| Compound | Case | Method | Remark | Shear DW width (FK model) [nm] |
|---|---|---|---|---|
| two MoSSe layers sliding from AbA BcB to AbA CaC stacking, the top one S-Mo-Se and the bottom one Se-Mo-S from below | under 8 GPa of vertical compressive stress, atomic planes lettered upward, capitals mark anions | LDA | the same calculation in r2SCAN+rVV10 missed its lab check | 1.88 |